Computed values

a Si vacancy with added H near the interface of pseudomorphic Si0.75Ge0.25 on Si(001) (3.4 Å from interface 1 on the Si0.75Ge0.25 side) was studied in TASK (remark: one site in one model; one charge is only metastable; the same calculation in HSE06 missed its lab check), where its Et − Ev (+1/0), Si0.75Ge0.25 equals -0.19 eV and its Et − Ev (-1/-2), Si0.75Ge0.25 equals 1.17 eV.
Pt on Si's site with added H near the interface of SiO2 on Si0.75Ge0.25(001) strained to Si (3.4 Å into the Si0.75Ge0.25 from interface 1) was studied in r²SCAN (remark: one site in one model; not checked against measurements), where its Et − Ev (0/-1), Si0.75Ge0.25 equals 0.08 eV.